First-principles data

r2SCAN+rVV10 predicts that CoGa11Se30 in P1, triclinic has a formation energy of -0.43 eV/atom.
r²SCAN gives WC-type CrC(20-21) in P-6m2, hexagonal (without spin polarization) a surface energy of 3.64 J/m2.
r²SCAN predicts that Sc2MgGe2 in P4/mbm, tetragonal has a shear modulus of 67 GPa and a Young's modulus of 160 GPa.
r²SCAN predicts that RbAlO2 in I-42d, tetragonal has a density of 3.88 g/cm³, an energy above competing phases of -159 meV/atom and a cohesive energy of 5.29 eV/atom.